Sc3HfZr2Ir6 in Cmmm
functional: optB88-vdW
remark: doubtful: it includes the strain energy of another functional's geometry
ΔE_mix vs. P4/mmm ScHfIr2 and P4/mmm ScZrIr2: 1.523 meV per atom